First-principles data

Within r²SCAN, Mo diffusion along the Σ13 (31-40)[0001] symmetric tilt grain boundary in hcp Ru (remark: this method missed its lab check) is found to have a migration energy of the Mo–vacancy pair on Ru sites along [0001] of 1.59 eV, a migration energy of the Mo–vacancy pair on Ru sites along [5-720] of 1.66 eV, a barrier to molybdenum migration by an interstitial or interstitialcy mechanism along [0001] of 1.02 eV and a barrier to molybdenum migration by an interstitial or interstitialcy mechanism along [5-720] of 2.15 eV.